{"formula": "amorphous-phase InGaZnO₄", "case": "O atom (neighbours Ga at 1.84 Å (which has 4 O), Zn at 1.91 Å (4 O), Zn at 2.24 Å (4 O), In at 2.27 Å (5 O)), quenched sample no. 2, free of defects, convolved with a 1 eV broadening function, energies calibrated on the observed peak of ZnO", "xc": "LAK with a full core hole on r2SCAN geometries", "remark": "such values missed their lab check; a learned potential made the glass", "O K-edge absorption threshold (taken at a cross-section of 0.25 Mb) [eV]": 532.21, "O K-edge absorption centroid position in the 528–548 eV window [eV]": 538.36, "E_peak (O K-edge XAS, peak 1 of 2) [eV]": 534.1, "absorption peak position E_peak at the O K edge (peak 2 of 2) [eV]": 536.1}
{"formula": "amorphous In-Zn oxide (In:Zn = 1:1)", "case": "O atom (neighbours Zn at 1.95 Å (which has 4 O), Zn at 2.04 Å (4 O), In at 2.21 Å (5 O), In at 2.23 Å (6 O)), defect-free, quenched sample 3, 1 eV broadening, energy scale calibrated to ZnO's measured peak", "xc": "r2SCAN with a full core hole", "remark": "such values missed their lab check; a learned potential made the glass", "O K-edge absorption threshold (taken at a cross-section of 0.25 Mb) [eV]": 531.87, "O K-edge absorption centroid position in the 528–548 eV window [eV]": 538.39, "E_peak (O K-edge XAS, peak 1 of 4) [eV]": 533.7, "absorption peak position E_peak at the O K edge (peak 2 of 4) [eV]": 536.2, "oxygen K-edge NEXAFS peak position (3rd peak out of 4) [eV]": 537.5, "position of the 4th of 4 absorption peaks at the O K edge [eV]": 546.5}
{"formula": "amorphous In-Ga-Zn-O (In:Ga:Zn = 1:3:2)", "case": "O atom (neighbours Ga at 1.86 Å (which has 4 O), Ga at 1.88 Å (4 O), Ga at 1.89 Å (4 O)), quenched sample no. 4, free of defects, convolved with a 1 eV broadening function, energies calibrated on the observed peak of ZnO", "xc": "LAK with a full core hole on r2SCAN geometries", "remark": "such values missed their lab check; a learned potential made the glass", "O K-edge absorption threshold (taken at a cross-section of 0.25 Mb) [eV]": 533.26, "O K-edge absorption centroid position in the 528–548 eV window [eV]": 538.71, "E_peak (O K-edge XAS, peak 1 of 2) [eV]": 535.3, "absorption peak position E_peak at the O K edge (peak 2 of 2) [eV]": 537.7}
{"formula": "non-crystalline In-Zn oxide of metal composition In:Zn = 1:3", "case": "O atom (neighbours Zn at 1.88 Å (which has 4 O), Zn at 2.02 Å (5 O), Zn at 2.06 Å (4 O), In at 2.32 Å (4 O); 3.4 Å from the defect) at an O vacancy (charge 0; the missing O was bonded to 1 In and 3 Zn; nearest metals Zn at 1.7 Å, In at 1.9 Å, Zn at 1.9 Å, Zn at 2.2 Å and Zn at 3.0 Å), broadened by 1 eV, energy scale aligned to the experimental peak of ZnO", "xc": "r2SCAN with half a core hole", "remark": "such values missed their lab check; a learned potential made the glass; it may ionize in a larger cell", "O K-edge absorption threshold (taken at a cross-section of 0.25 Mb) [eV]": 530.97, "O K-edge absorption centroid position in the 528–548 eV window [eV]": 538.62, "E_peak (O K-edge XAS, peak 1 of 3) [eV]": 534.6, "absorption peak position E_peak at the O K edge (peak 2 of 3) [eV]": 536.4, "oxygen K-edge NEXAFS peak position (3rd peak out of 3) [eV]": 540.3}
{"formula": "amorphous In-Ga-Zn oxide (In:Ga:Zn = 3:1:2)", "case": "O atom (neighbours Ga at 1.83 Å (which has 4 O), Zn at 2.08 Å (4 O), In at 2.18 Å (6 O), In at 2.35 Å (6 O)), defect-free, quenched sample 2, rearranged to a lower form, 1 eV broadening, energy scale calibrated to ZnO's measured peak", "xc": "r2SCAN with half a core hole", "remark": "such values missed their lab check; a learned potential made the glass", "O K-edge absorption threshold (taken at a cross-section of 0.25 Mb) [eV]": 532.13, "O K-edge absorption centroid position in the 528–548 eV window [eV]": 538.45, "E_peak (O K-edge XAS, peak 1 of 3) [eV]": 534.7, "absorption peak position E_peak at the O K edge (peak 2 of 3) [eV]": 537.0, "oxygen K-edge NEXAFS peak position (3rd peak out of 3) [eV]": 538.7}
{"formula": "amorphous In-Ga-Zn oxide (In:Ga:Zn = 5:1:6)", "case": "O atom (neighbours Zn at 2.06 Å (which has 4 O), In at 2.09 Å (4 O), In at 2.12 Å (5 O); 2.04 Å from the defect) at an O vacancy (charge +2; the missing O was bonded to 4 In; nearest metals In at 1.8 Å, In at 2.2 Å, In at 2.2 Å, In at 2.8 Å and In at 3.6 Å), 1 eV broadening, energy scale calibrated to ZnO's measured peak", "xc": "r2SCAN with a full core hole", "remark": "such values missed their lab check; a learned potential made the glass; includes a lasting rearrangement of the glass", "O K-edge absorption threshold (taken at a cross-section of 0.25 Mb) [eV]": 530.48, "O K-edge absorption centroid position in the 528–548 eV window [eV]": 538.14, "E_peak (O K-edge XAS, peak 1 of 3) [eV]": 532.7, "absorption peak position E_peak at the O K edge (peak 2 of 3) [eV]": 538.2, "oxygen K-edge NEXAFS peak position (3rd peak out of 3) [eV]": 542.7}
{"formula": "non-crystalline In-Ga oxide of metal composition In:Ga = 3:1", "case": "O atom (neighbours Ga at 1.84 Å (which has 4 O), In at 2.10 Å (6 O), In at 2.17 Å (6 O); 2.51 Å from the defect) at an O vacancy (charge 0; the missing O was bonded to 1 In and 2 Ga; nearest metals Ga at 1.5 Å, In at 1.9 Å, Ga at 2.4 Å, Ga at 2.7 Å and Ga at 3.5 Å), broadened by 1 eV, energy scale aligned to the experimental peak of ZnO", "xc": "r2SCAN with half a core hole", "remark": "such values missed their lab check; a learned potential made the glass", "O K-edge absorption threshold (taken at a cross-section of 0.25 Mb) [eV]": 531.04, "O K-edge absorption centroid position in the 528–548 eV window [eV]": 539.13, "E_peak (O K-edge XAS, peak 1 of 2) [eV]": 532.6, "absorption peak position E_peak at the O K edge (peak 2 of 2) [eV]": 538.8}
{"formula": "amorphous In-Ga-Zn oxide (In:Ga:Zn = 2:1:1)", "case": "O atom (neighbours Ga at 1.88 Å (which has 4 O), Zn at 1.94 Å (4 O), Zn at 2.14 Å (4 O), Zn at 2.20 Å (4 O)), defect-free, quenched sample 4, 1 eV broadening, energy scale calibrated to ZnO's measured peak", "xc": "r2SCAN with half a core hole", "remark": "such values missed their lab check; a learned potential made the glass", "O K-edge absorption threshold (taken at a cross-section of 0.25 Mb) [eV]": 532.04, "O K-edge absorption centroid position in the 528–548 eV window [eV]": 538.81, "E_peak (O K-edge XAS, peak 1 of 5) [eV]": 534.8, "absorption peak position E_peak at the O K edge (peak 2 of 5) [eV]": 536.6, "oxygen K-edge NEXAFS peak position (3rd peak out of 5) [eV]": 538.7, "position of the 4th of 5 absorption peaks at the O K edge [eV]": 542.8}
{"formula": "amorphous In-Ga-Zn oxide (In:Ga:Zn = 1:1:2)", "case": "O atom (neighbours Ga at 1.82 Å (which has 4 O), Zn at 1.89 Å (4 O), Zn at 2.03 Å (4 O)), defect-free, quenched sample 3, 1 eV broadening, energy scale calibrated to ZnO's measured peak", "xc": "r2SCAN with a full core hole", "remark": "such values missed their lab check; a learned potential made the glass", "O K-edge absorption threshold (taken at a cross-section of 0.25 Mb) [eV]": 532.35, "O K-edge absorption centroid position in the 528–548 eV window [eV]": 538.42, "O K-edge NEXAFS peak energy (sole peak) [eV]": 536.3}
{"formula": "amorphous In-Ga-Zn-O (In:Ga:Zn = 2:1:2)", "case": "O atom (neighbours Ga at 1.85 Å (which has 4 O), Ga at 1.92 Å (5 O), Zn at 1.99 Å (4 O)), quenched sample no. 3, free of defects, convolved with a 1 eV broadening function, energies calibrated on the observed peak of ZnO", "xc": "r2SCAN with a full core hole", "remark": "such values missed their lab check; a learned potential made the glass", "O K-edge absorption threshold (taken at a cross-section of 0.25 Mb) [eV]": 532.25, "O K-edge absorption centroid position in the 528–548 eV window [eV]": 538.82, "E_peak (O K-edge XAS, peak 1 of 4) [eV]": 534.6, "absorption peak position E_peak at the O K edge (peak 2 of 4) [eV]": 536.5, "oxygen K-edge NEXAFS peak position (3rd peak out of 4) [eV]": 540.7, "position of the 4th of 4 absorption peaks at the O K edge [eV]": 545.3}
{"formula": "amorphous In2O3", "case": "O atom (neighbours In at 2.11 Å (which has 5 O), In at 2.26 Å (5 O), In at 2.26 Å (5 O), In at 2.62 Å (6 O); 2.75 Å from the defect) at an O vacancy (charge 0; the missing O was bonded to 3 In; nearest metals In at 1.5 Å, In at 2.0 Å, In at 2.3 Å, In at 3.4 Å and In at 3.6 Å), 1 eV broadening, energy scale calibrated to ZnO's measured peak", "xc": "r2SCAN with a full core hole", "remark": "such values missed their lab check; a learned potential made the glass; it may ionize in a larger cell", "O K-edge absorption threshold (taken at a cross-section of 0.25 Mb) [eV]": 530.64, "O K-edge absorption centroid position in the 528–548 eV window [eV]": 537.73, "E_peak (O K-edge XAS, peak 1 of 4) [eV]": 532.5, "absorption peak position E_peak at the O K edge (peak 2 of 4) [eV]": 535.4, "oxygen K-edge NEXAFS peak position (3rd peak out of 4) [eV]": 537.1, "position of the 4th of 4 absorption peaks at the O K edge [eV]": 544.4}
{"formula": "amorphous In-Ga-Zn-O (In:Ga:Zn = 10:1:1)", "case": "O atom (neighbours In at 2.11 Å (which has 5 O), In at 2.15 Å (5 O), In at 2.18 Å (6 O), In at 2.35 Å (6 O)), quenched sample no. 4, free of defects, convolved with a 1 eV broadening function, energies calibrated on the observed peak of ZnO", "xc": "LAK with a full core hole on r2SCAN geometries", "remark": "such values missed their lab check; a learned potential made the glass", "O K-edge absorption threshold (taken at a cross-section of 0.25 Mb) [eV]": 531.16, "O K-edge absorption centroid position in the 528–548 eV window [eV]": 538.72, "E_peak (O K-edge XAS, peak 1 of 2) [eV]": 532.7, "absorption peak position E_peak at the O K edge (peak 2 of 2) [eV]": 540.6}
{"formula": "amorphous In-Ga-Zn-O (In:Ga:Zn = 4:2:3)", "case": "O atom (neighbours In at 2.07 Å (which has 5 O), In at 2.13 Å (5 O), In at 2.16 Å (6 O)), defect-free, quenched sample 3, rearranged to a lower-energy structure, broadened by 1 eV, energy axis aligned to the experimental ZnO peak", "xc": "r2SCAN with a full core hole", "remark": "such values missed their lab check; a learned potential made the glass", "O K-edge absorption threshold (taken at a cross-section of 0.25 Mb) [eV]": 531.10, "O K-edge absorption centroid position in the 528–548 eV window [eV]": 538.23, "E_peak (O K-edge XAS, peak 1 of 3) [eV]": 532.7, "absorption peak position E_peak at the O K edge (peak 2 of 3) [eV]": 540.6, "oxygen K-edge NEXAFS peak position (3rd peak out of 3) [eV]": 546.6}
{"formula": "amorphous-phase Ga₂O₃", "case": "O atom (neighbours Ga at 1.82 Å (which has 4 O), Ga at 1.89 Å (4 O), Ga at 2.11 Å (5 O); 2.31 Å from the defect) at an O vacancy (charge +2; the missing O was bonded to 4 Ga; nearest metals Ga at 2.1 Å, Ga at 2.2 Å, Ga at 2.3 Å, Ga at 2.4 Å and Ga at 3.3 Å), broadened by 1 eV, energy scale aligned to the experimental peak of ZnO", "xc": "r2SCAN with a full core hole", "remark": "such values missed their lab check; a learned potential made the glass", "O K-edge absorption threshold (taken at a cross-section of 0.25 Mb) [eV]": 532.57, "O K-edge absorption centroid position in the 528–548 eV window [eV]": 538.48, "E_peak (O K-edge XAS, peak 1 of 3) [eV]": 534.3, "absorption peak position E_peak at the O K edge (peak 2 of 3) [eV]": 538.4, "oxygen K-edge NEXAFS peak position (3rd peak out of 3) [eV]": 545.1}
{"formula": "amorphous In-Ga-Zn-O (In:Ga:Zn = 5:1:3)", "case": "O atom (neighbours Zn at 1.99 Å (which has 4 O), In at 2.13 Å (6 O), In at 2.21 Å (5 O), In at 2.31 Å (6 O)), quenched sample no. 2, free of defects, convolved with a 1 eV broadening function, energies calibrated on the observed peak of ZnO", "xc": "LAK with a full core hole on r2SCAN geometries", "remark": "such values missed their lab check; a learned potential made the glass", "O K-edge absorption threshold (taken at a cross-section of 0.25 Mb) [eV]": 531.37, "O K-edge absorption centroid position in the 528–548 eV window [eV]": 538.32, "E_peak (O K-edge XAS, peak 1 of 2) [eV]": 533.7, "absorption peak position E_peak at the O K edge (peak 2 of 2) [eV]": 537.3}
{"formula": "amorphous In-Ga oxide (In:Ga = 1:1)", "case": "O atom (neighbours In at 2.06 Å (which has 5 O), In at 2.08 Å (6 O), In at 2.14 Å (6 O)), defect-free, quenched sample 4, 1 eV broadening, energy scale calibrated to ZnO's measured peak", "xc": "LAK with a full core hole on r2SCAN geometries", "remark": "such values missed their lab check; a learned potential made the glass", "O K-edge absorption threshold (taken at a cross-section of 0.25 Mb) [eV]": 531.40, "O K-edge absorption centroid position in the 528–548 eV window [eV]": 538.18, "E_peak (O K-edge XAS, peak 1 of 4) [eV]": 533.2, "absorption peak position E_peak at the O K edge (peak 2 of 4) [eV]": 535.9, "oxygen K-edge NEXAFS peak position (3rd peak out of 4) [eV]": 538.4, "position of the 4th of 4 absorption peaks at the O K edge [eV]": 546.0}
{"formula": "amorphous In-Ga-Zn-O (In:Ga:Zn = 2:2:1)", "case": "O atom (neighbours Ga at 1.84 Å (which has 4 O), In at 2.17 Å (6 O), In at 2.22 Å (6 O)), quenched sample no. 3, free of defects, convolved with a 1 eV broadening function, energies calibrated on the observed peak of ZnO", "xc": "LAK with a full core hole on r2SCAN geometries", "remark": "such values missed their lab check; a learned potential made the glass", "O K-edge absorption threshold (taken at a cross-section of 0.25 Mb) [eV]": 531.68, "O K-edge absorption centroid position in the 528–548 eV window [eV]": 538.02, "E_peak (O K-edge XAS, peak 1 of 2) [eV]": 533.5, "absorption peak position E_peak at the O K edge (peak 2 of 2) [eV]": 536.8}
{"formula": "amorphous In-Ga-Zn-O (In:Ga:Zn = 3:1:1)", "case": "O atom (neighbours In at 2.05 Å (which has 5 O), In at 2.25 Å (5 O), In at 2.27 Å (5 O), In at 2.32 Å (6 O)), quenched sample no. 1, free of defects, convolved with a 1 eV broadening function, energies calibrated on the observed peak of ZnO", "xc": "r2SCAN with a full core hole", "remark": "such values missed their lab check; a learned potential made the glass", "O K-edge absorption threshold (taken at a cross-section of 0.25 Mb) [eV]": 531.51, "O K-edge absorption centroid position in the 528–548 eV window [eV]": 538.17, "E_peak (O K-edge XAS, peak 1 of 3) [eV]": 533.2, "absorption peak position E_peak at the O K edge (peak 2 of 3) [eV]": 537.9, "oxygen K-edge NEXAFS peak position (3rd peak out of 3) [eV]": 546.0}